1. In at the Cu(111)/TaN(0001) coincidence interface with N-terminated WC-type TaN, one impurity atom per 0.66 nm², near-coincidence match of 4:3 surface cells, in-plane rotation 30°, misfit accommodated by straining TaN -0.6% and -0.6%: r²SCAN (remark: not checked against measurements; an idealized interface, with no sites tried inside the TaN; the fracture surfaces are metastable) free-surface segregation energy from a substitutional site in bulk Cu (negative if bound) (solute on the Cu fracture surface) -1.24 eV
2. Ag segregated at the Σ3 (112)[1-10] symmetric tilt grain boundary in fcc Cu, solute concentration at the boundary of 1 atom/0.63 nm²: r²SCAN (remark: not checked against measurements) free-surface segregation energy from a substitutional site in bulk Cu (negative if bound) (solute at its most stable site on either fracture surface) -0.76 eV